Calculated properties

We ran DFT-PBE on rhombohedral Eu₉O₈Cl₂ (R-3m) and found that its density ρ is 7.40 g/cm3, its formation energy with respect to competing phases is 59 meV atom⁻¹, its cohesive energy Ec is 5.06 eV per atom and its DOS at EF is 0.58 per eV per atom. We ran DFT (r2SCAN) on tetragonal RuOF₃ (P4₂/mnm) and found that its ΔHf is -1.66 eV per atom. When monoclinic NiPtSi₂S₂ (P2₁) is calculated with hybrid DFT (HSE06), the calculated minimum direct energy gap is 1.72 eV. We ran r2SCAN+U on Rb2MgCrF6 (P4/mbm) and found that its density ρ is 4.21 g/cm3 and its formation energy with respect to competing phases is 32 meV atom⁻¹.